DFT results

interstitial H near the interface of amorphous Al2O3 on amorphous SiO2, 0.7 Å into the amorphous SiO2 from interface 1, bonded to 1 O at charge +1, bonded to 2 Al at charge -1 | r²SCAN (remark: one site in one model; a metastable level in HSE06; its depth differs with its charge; the same calculation in HSE06 missed its lab check) | transition level above valence band of amorphous Al2O3 (0/-1): 1.25 eV
Ga vacancy near the Al₂O₃/Ga-terminated GaAs(001) interface, 3.2 Å into the GaAs from interface 1, the upper cation-terminated (001) face of GaAs against Al2O3, at a site bonded to 4 As | HSE (remark: one site in one model; a metastable level; includes a wider rearrangement of the stack; not converged with the cell's size; this method missed its lab check) | transition level above valence band of amorphous Al2O3 (-1/-2): 3.89 eV | transition level below conduction band of amorphous Al2O3 (-1/-2): 1.55 eV
Al₂O₃/Al₀.₂₅Ga₀.₇₅N(0001) interface with a nearby nitrogen vacancy, 6.1 Å into the Al0.25Ga0.75N from interface 2, the N face, (000-1), of Al0.25Ga0.75N against Al2O3, at a site bonded to 1 Al + 3 Ga | HSE (remark: one site in one model; this method missed its lab check) | transition level above valence band of amorphous Al2O3 (+1/0): 4.32 eV | transition level below conduction band of amorphous Al2O3 (+1/0): 1.12 eV | transition level above valence band of Al0.25Ga0.75N (0/-1): 3.46 eV | transition level below conduction band of Al0.25Ga0.75N (0/-1): 0.25 eV | transition level above valence band of amorphous Al2O3 (0/-1): 4.51 eV | transition level below conduction band of amorphous Al2O3 (0/-1): 0.93 eV
O_i near the a-Al₂O₃/1L-MoS₂ interface, 0.4 Å into the monolayer MoS2 from interface 1, bonded to 1 S at charge 0, bonded to 2 Al + 1 H at charge -2 | HSE06+D3(BJ) (remark: one site in one model; one charge is only metastable; includes a wider rearrangement of the stack; the defect moves or rebonds away from this site; not converged with the cell's size; its depth differs with its charge; this method missed its lab check) | transition level above valence band of amorphous Al2O3 (0/-2): 2.87 eV | transition level below conduction band of amorphous Al2O3 (0/-2): 2.57 eV